Crystal & System & Theory & Remark & Result \\
\hline
excess oxygen atom in a-Ru80P20 & single structural model, most stable position, neighboring ruthenium atoms at 1.92, 2.04, 2.05 and 2.10 Å, no zero-point correction & PBEsol on rescaled r2SCAN geometries & not checked against measurements; a most stable site has a host atom moved to another place, and a lower one may have been missed; a learned potential made the glass & solution energy per atom at the most stable site relative to triplet O2 gas -0.66 eV \\
excess hydrogen atom in a-Ti42C17N41 & avg. over cells, w/o ZPE & r2SCAN & not checked against measurements; a learned potential made the glass & ΔE_sol per atom from H2(g) at the lowest-energy site -0.53 eV \\
excess sulfur atom in a-Ti35Al15N50 & in one cell, at the most stable site, with nearby atoms Ti 2.35, Ti 2.39, Ti 2.45, Ti 2.50, Al 2.54, Ti 2.60 Å away, without zero-point energy & PBEsol on rescaled r2SCAN geometries & not checked against measurements; a site's energy may be too low, if the glass itself settled; a most stable site has a host atom moved to another place, and a lower one may have been missed; a learned potential made the glass & solution energy per atom at the most stable site relative to triplet S2 gas -3.07 eV \\
an extra Cl atom in amorphous Ir45Ta55 & in one cell, at the most stable site, with nearby atoms Ta 2.47, Ta 2.53, Ta 2.55, Ir 2.65, Ta 2.70 Å away, without zero-point energy & RPBE on rescaled r2SCAN geometries & not checked against measurements; a most stable site has a host atom moved to another place, and a lower one may have been missed; a learned potential made the glass & ΔE_sol per atom from Cl2(g) at the lowest-energy site 1.33 eV \\
excess fluorine atom in a-Ta50Si20N30 & in one cell, at the most stable site, with nearby atoms Ta 2.07, Si 2.48, Ta 2.63 Å away, without zero-point energy & PBEsol on rescaled r2SCAN geometries & not checked against measurements; the glass itself settled at a site, which makes this unsure; a learned potential made the glass & ΔE_sol per atom from F2(g) at the lowest-energy site -3.41 eV \\
excess helium atom in a-Ti35Al15N50 & in one cell, at the most stable site, with nearby atoms N 2.35, N 2.42, Al 2.46, Ti 2.48, N 2.50, N 2.50, N 2.56, N 2.59, Ti 2.59, Al 2.61, N 2.64, Ti 2.67, Ti 3.02, Ti 3.08 Å away, without zero-point energy & RPBE on rescaled r2SCAN geometries & not checked against measurements; a learned potential made the glass & minimum solution energy per He atom, referenced to gaseous He 1.05 eV \\
excess argon atom in a-Ta2N & in one cell, at the most stable site, with nearby atoms Ta 2.65, Ta 2.84, N 2.88, N 2.89, Ta 2.93, N 3.02, Ta 3.10, Ta 3.13, Ta 3.23 Å away, without zero-point energy & PBEsol on rescaled r2SCAN geometries & not checked against measurements; a site's energy may be too low, if the glass itself settled; a most stable site has a host atom moved to another place, and a lower one may have been missed; a learned potential made the glass & minimum solution energy per Ar atom, referenced to gaseous Ar 2.89 eV \\
excess carbon atom in a-Ru37Ta37N26 & in one cell, at the most stable site, with nearby atoms Ru 2.05, Ru 2.12, Ta 2.13, Ru 2.16, Ta 2.29, Ta 2.29 Å away, without zero-point energy & RPBE on rescaled r2SCAN geometries & not checked against measurements; a learned potential made the glass & E_sol per atom at the most stable site, diamond reference -0.32 eV \\